First-principles data

the aqueous equilibrium [FeF2(H2O)4] ⇌ [FeF2(OH)(H2O)]⁻ + 2 H2O + H⁺ by PBE0-D3(BJ)/SMD//B3LYP-D4 with no outer waters and a literature proton hydration energy (remark: the same calculation in ωB97M-V/SMD missed its lab check; the method's mean absolute error on like measurements is 4.1 log units) => pKa at 25 °C 14.1
deprotonation of aqueous [Hf(OH)(H₂O)₇]³⁺ to give [Hf(OH)₂(H₂O)₆]²⁺ and H⁺ by ωB97M-V/SMD//B3LYP-D4 with 12 explicit outer waters (remark: this method missed its lab check; the method's mean absolute error on like measurements is 1.6 log units) => pKa at 25 °C 2.6, standard Gibbs energy of reaction at 25 °C 14.7 kJ/mol
loss of H⁺ from the neutral complex [Zn(C₄H₄O₆)(H₂O)₅] to give [Zn(C₄H₄O₆)(OH)(H₂O)₄]⁻ in water, ligand, in any protonation state: L-tartrate by r2SCAN-D4/SMD//B3LYP-D4 with 12 explicit outer waters (remark: the same calculation in ωB97M-V/SMD missed its lab check; the method's mean absolute error on like measurements is 2.6 log units) => pKa at 25 °C 8.8
the aqueous equilibrium [Si(C2O4)2(H2O)2] ⇌ [Si(C2O4)2(OH)(H2O)]⁻ + H⁺, ligand, in any protonation state: oxalate by ωB97M-V/C-PCM//B3LYP-D4 with no outer waters and a literature proton hydration energy (remark: the same calculation in ωB97M-V/SMD missed its lab check) => pKa at 25 °C -12.3
deprotonation of [Al(C₃H₃O₄)(H₂O)₄]²⁺ in water to give [Al(C₃H₂O₄)(H₂O)₄]⁺ and H⁺, ligand, in any protonation state: malonate by r2SCAN-D4/SMD//B3LYP-D4 with no outer waters and a literature proton hydration energy (remark: the same calculation in ωB97M-V/SMD missed its lab check; the method's mean absolute error on like measurements is 4.0 log units) => pKa at 25 °C -5.0
loss of H⁺ from the neutral complex [MoO(OH)₃(H₂O)] to give [MoO(OH)₄]⁻ in water by ωB97M-V/SMD//B3LYP-D4 with no outer waters and a literature proton hydration energy (remark: this method missed its lab check; the method's mean absolute error on like measurements is 4.1 log units) => pKa at 25 °C 1.6, standard Gibbs energy of reaction at 25 °C 9.3 kJ/mol
formation of [VO₃Cl]²⁻(aq) and H⁺(aq) from [VO₂Cl(OH)]⁻(aq) by DLPNO-CCSD(T)/CBS//B3LYP-D4 plus ωB97M-V/SMD solvation with no outer waters and a literature proton hydration energy (remark: the same calculation in ωB97M-V/SMD missed its lab check; the method's mean absolute error on like measurements is 4.4 log units; a large T1 diagnostic) => pKa at 25 °C 13.6
H⁺ release from C₅H₉NO₂ forming C₅H₈NO₂⁻ in aqueous medium, ligand, in any protonation state: L-prolinate by r2SCAN-D4/SMD//B3LYP-D4 with no outer waters and a literature proton hydration energy (remark: the same calculation in ωB97M-V/SMD missed its lab check; the method's mean absolute error on like measurements is 3.4 log units) => pKa at 25 °C 13.1
loss of H⁺ from the neutral complex [NbF₄(OH)(H₂O)] to give [NbOF₄(H₂O)]⁻ in water by ωB97M-V/SMD//B3LYP-D4 with no outer waters and a literature proton hydration energy (remark: this method missed its lab check; the method's mean absolute error on like measurements is 4.1 log units) => pKa at 25 °C -7.5, standard Gibbs energy of reaction at 25 °C -42.9 kJ/mol
aqueous deprotonation with ligand loss [Co(C₄H₅O₆)(H₂O)₄]⁺ → [Co(C₄H₄O₆)(H₂O)₃] + H₂O + H⁺, ligand, in any protonation state: L-tartrate by ωB97M-V/SMD//B3LYP-D4 with 12 explicit outer waters (remark: this method missed its lab check; the method's mean absolute error on like measurements is 1.6 log units) => pKa at 25 °C 1.9, standard Gibbs energy of reaction at 25 °C 11.1 kJ/mol
the aqueous equilibrium [Zn(NH3)2(H2O)4]²⁺ ⇌ [Zn(NH3)2(OH)(H2O)2]⁺ + H2O + H⁺ by PBE0-D3(BJ)/SMD//B3LYP-D4 with 12 explicit outer waters (remark: the same calculation in ωB97M-V/SMD missed its lab check; the method's mean absolute error on like measurements is 2.2 log units) => pKa at 25 °C 7.7
aqueous deprotonation with ligand loss [Sn(H₂PO₄)(H₂O)₄]⁺ → [Sn(HPO₄)(H₂O)₃] + H₂O + H⁺, ligand, in any protonation state: phosphate by r2SCAN-D4/SMD//B3LYP-D4 with no outer waters and a literature proton hydration energy (remark: the same calculation in ωB97M-V/SMD missed its lab check; the method's mean absolute error on like measurements is 4.0 log units) => pKa at 25 °C -0.7
aqueous equilibrium [NbO(O2)2(H2O)2]⁻ ⇌ [NbO(O2)2(OH)]²⁻ + H2O + H⁺, ligand, in any protonation state: peroxide by r2SCAN-D4/SMD//B3LYP-D4 with 12 explicit outer waters (remark: the same calculation in ωB97M-V/SMD missed its lab check; the method's mean absolute error on like measurements is 2.6 log units) => pKa at 25 °C 3.7
loss of H⁺ from the neutral complex [Nb(C₆H₆O₇)(OH)₃] to give [Nb(C₆H₅O₇)(OH)₃]⁻ in water, ligand, in any protonation state: citrate by r2SCAN-D4/SMD//B3LYP-D4 with no outer waters and a literature proton hydration energy (remark: the same calculation in ωB97M-V/SMD missed its lab check; the method's mean absolute error on like measurements is 4.0 log units) => pKa at 25 °C -1.6
the aqueous equilibrium [Y(HO2)(H2O)6]²⁺ ⇌ [Y(HO2)(OH)(H2O)5]⁺ + H⁺, ligand, in any protonation state: peroxide by PBE0-D3(BJ)/SMD//B3LYP-D4 with 12 explicit outer waters (remark: the same calculation in ωB97M-V/SMD missed its lab check; the method's mean absolute error on like measurements is 2.2 log units) => pKa at 25 °C 3.6
formation of [Hf(OH)₆]²⁻(aq) and H⁺(aq) from [Hf(OH)₅(H₂O)]⁻(aq) by ωB97M-V/SMD//B3LYP-D4 with no outer waters and a literature proton hydration energy (remark: this method missed its lab check; the method's mean absolute error on like measurements is 4.1 log units) => pKa at 25 °C 12.3, standard Gibbs energy of reaction at 25 °C 70.3 kJ/mol
aqueous equilibrium C6H21N4³⁺ ⇌ C6H20N4²⁺ + H⁺, ligand, in any protonation state: triethylenetetramine by r2SCAN-D4/SMD//B3LYP-D4 with no outer waters and a literature proton hydration energy (remark: the same calculation in ωB97M-V/SMD missed its lab check; the method's mean absolute error on like measurements is 3.4 log units) => pKa at 25 °C 4.7
deprotonation of [Fe(H₂O)₆]²⁺ in water to give [Fe(OH)(H₂O)₅]⁺ and H⁺ by r2SCAN-D4/SMD//B3LYP-D4 with 12 explicit outer waters (remark: the same calculation in ωB97M-V/SMD missed its lab check; the method's mean absolute error on like measurements is 2.6 log units) => pKa at 25 °C 4.3
deprotonation of [Fe(C₄H₅O₆)(H₂O)₄]²⁺ in water to give [Fe(C₄H₄O₆)(H₂O)₄]⁺ and H⁺, ligand, in any protonation state: L-tartrate by ωB97M-V/SMD//B3LYP-D4 with no outer waters and a literature proton hydration energy (remark: this method missed its lab check; the method's mean absolute error on like measurements is 4.1 log units) => pKa at 25 °C -7.5, standard Gibbs energy of reaction at 25 °C -43.0 kJ/mol
aqueous deprotonation with ligand loss [Ru(C₄H₄O₆)(H₂O)₄]⁺ → [Ru(C₄H₃O₆)(H₂O)₃] + H₂O + H⁺, ligand, in any protonation state: L-tartrate by ωB97M-V/C-PCM//B3LYP-D4 with no outer waters and a literature proton hydration energy (remark: the same calculation in ωB97M-V/SMD missed its lab check) => pKa at 25 °C -5.7
dissociation equilibrium [Zr(OH)₂(H₂O)₆]²⁺ ⇄ H⁺ + [Zr(OH)₃(H₂O)₃]⁺ + 2 H₂O in aqueous medium by ωB97M-V/SMD//B3LYP-D4 with 12 explicit outer waters plus a DLPNO-CCSD(T) correction found without them (remark: the same calculation in ωB97M-V/SMD missed its lab check; the method's mean absolute error on like measurements is 1.9 log units) => pKa at 25 °C 3.3
the aqueous equilibrium [NbO(H3SiO4)(OH)2(H2O)2] ⇌ [NbO(H3SiO4)(OH)3(H2O)]⁻ + H⁺, ligand, in any protonation state: silicate by r2SCAN-D4/SMD//B3LYP-D4 with 12 explicit outer waters (remark: the same calculation in ωB97M-V/SMD missed its lab check; the method's mean absolute error on like measurements is 2.6 log units) => pKa at 25 °C 5.1
the aqueous equilibrium HP2O7³⁻ ⇌ P2O7⁴⁻ + H⁺, ligand, in any protonation state: pyrophosphate by PBE0-D3(BJ)/SMD//B3LYP-D4 with 12 explicit outer waters (remark: the method's mean absolute error on like measurements is 1.6 log units) => pKa at 25 °C 8.7
loss of H⁺ from the neutral complex [Cu(OH)(H₂O)] to give [Cu(OH)₂]⁻ in water by DLPNO-CCSD(T)/CBS//B3LYP-D4 plus ωB97M-V/SMD solvation with no outer waters and a literature proton hydration energy (remark: the same calculation in ωB97M-V/SMD missed its lab check; the method's mean absolute error on like measurements is 4.4 log units) => pKa at 25 °C 10.4
the aqueous equilibrium [Cu(C5H7O2)(H2O)] ⇌ [Cu(C5H7O2)(OH)]⁻ + H⁺, ligand, in any protonation state: acetylacetonate by PBE0-D3(BJ)/SMD//B3LYP-D4 with 12 explicit outer waters (remark: the same calculation in ωB97M-V/SMD missed its lab check; the method's mean absolute error on like measurements is 2.2 log units) => pKa at 25 °C 9.8
deprotonation of [Ru(NH₃)₄(H₂O)₂]²⁺ in water to give [Ru(NH₃)₄(OH)(H₂O)]⁺ and H⁺ by ωB97M-V/SMD//B3LYP-D4 with 12 explicit outer waters plus a DLPNO-CCSD(T) correction found without them (remark: the same calculation in ωB97M-V/SMD missed its lab check; the method's mean absolute error on like measurements is 1.9 log units) => pKa at 25 °C 9.3
loss of H⁺ from the neutral complex [TiO(C₃H₂O₄)(H₂O)₃] to give [Ti(C₃H₂O₄)(OH)₃(H₂O)]⁻ in water, ligand, in any protonation state: malonate by PBE0-D3(BJ)/SMD//B3LYP-D4 with 12 explicit outer waters (remark: the same calculation in ωB97M-V/SMD missed its lab check; the method's mean absolute error on like measurements is 2.2 log units) => pKa at 25 °C 2.5
dissociation step [Ni(H₃SiO₄)(H₂O)₅]⁺ = [Ni(H₃SiO₄)(OH)(H₂O)₄] + H⁺ (aqueous), ligand, in any protonation state: silicate by PBE0-D3(BJ)/SMD//B3LYP-D4 with no outer waters and a literature proton hydration energy (remark: the same calculation in ωB97M-V/SMD missed its lab check; the method's mean absolute error on like measurements is 4.1 log units) => pKa at 25 °C 11.6
aqueous equilibrium [Sn(H2O)6]⁴⁺ ⇌ [Sn(OH)(H2O)5]³⁺ + H⁺ by PBE0-D3(BJ)/SMD//B3LYP-D4 with no outer waters and a literature proton hydration energy (remark: the same calculation in ωB97M-V/SMD missed its lab check; the method's mean absolute error on like measurements is 4.1 log units) => pKa at 25 °C -15.7
loss of H⁺ from the neutral complex [WO₂F₂(H₂O)₂] to give [WO₂F₂(OH)(H₂O)]⁻ in water by PBE0-D3(BJ)/SMD//B3LYP-D4 with no outer waters and a literature proton hydration energy (remark: the same calculation in ωB97M-V/SMD missed its lab check; the method's mean absolute error on like measurements is 4.1 log units) => pKa at 25 °C 0.4
the aqueous equilibrium [Si(C2H3O2)2(OH)2] + H2O ⇌ [Si(C2H3O2)2(OH)3]⁻ + H⁺, ligand, in any protonation state: acetate by ωB97M-V/C-PCM//B3LYP-D4 with no outer waters and a literature proton hydration energy (remark: the same calculation in ωB97M-V/SMD missed its lab check) => pKa at 25 °C 2.3
the aqueous equilibrium [Ru(HSO4)(H2O)5]²⁺ ⇌ [Ru(SO4)(H2O)5]⁺ + H⁺, ligand, in any protonation state: sulfate by ωB97M-V/C-PCM//B3LYP-D4 with no outer waters and a literature proton hydration energy (remark: the same calculation in ωB97M-V/SMD missed its lab check) => pKa at 25 °C -15.8